Calculated properties

Within r²SCAN+rVV10, AsS2 [P21] is found to have a chain binding energy of 216 meV/Å.